DFT results

At the r²SCAN level, In₂ScAl₂N₅ in R3m (in the In₂GaAl₂N₅ lattice) shows a mean distance to the nearest neighbour of 1.949 Å and a mean distance from the Sc site to its 4 nearest neighbours of 2.043 Å.
At the LDA level, Ca2HfZrSbP3 in Pm (at 1 GPa) shows a density of states within about 0.2 eV of the Fermi level of 0.192 states/eV per atom.
According to PBEsol+DMFT, Cd2MnS3 in P63mc (remark: not the ground state) has a largest lasting moment of a d shell in the paramagnet of 4.816 μB and a largest instantaneous moment of a d shell of 4.835 μB.
According to PBEsol, WPdNi in Cmcm has an elastic Debye temperature of 378.0 K.
At the PBEsol level, Ga₅NAs₄ in I4̄m2 shows a volume of 20 Å³/atom.
According to PBEsol, Mg₄SnTe₅ in Immm has a formation energy of -0.7 eV/atom.
At the N12 level, ScPd2ZnGa2 in P-3m1 (on the lattice of ScPd2AgGa2) shows a density of states within about 0.2 eV of the Fermi level of 0.545 states/eV per atom.
At the LDA level, phi-AgIn2 in I4/mcm (-3% biaxial strain in the (001) plane) shows a density of states within about 0.2 eV of the Fermi level of 0.387 states/eV per atom.
At the r²SCAN level, KNa₂Au₃SbP in R3m ((0001)-plane biaxial strain: +1.6%, cell clamped out of plane) shows a lowest optical phonon at the zone centre (negative if imaginary) of 31.21 cm⁻¹.
According to PBEsol, MnIr₂ in Cmmm ([010] axis strained uniaxially by +2.4%) has a magnetic moment of 0.7 μB/atom.
According to r²SCAN, Mg5HgO6 in P-3m1 has an electron effective mass of 0.63 m_e.
According to HISS, K₄Na₂PBi in P6̄m2 (remark: without LO-TO splitting) has a highest zone-center phonon of 174 cm-1.
According to MACE-MPA-0 (machine-learned potential), ordered InI₀.₅Cl₀.₅ in C2/m (remark: doubtful: it relaxed to a cell whose proportions differ from the given one's by over 8%) has a bulk modulus of 6 GPa.
According to PBEsol, Sr₄Ta₂O₉ in P6₃/m has a formation energy of -3.1 eV/atom.
At the PBEsol level, YCrO₃ in R3̄c (remark: not the ground state) shows a theoretical band gap of 0.7 eV.
At the OFR2 level, LuSi in Cmcm shows a volume of 20 Å³/atom.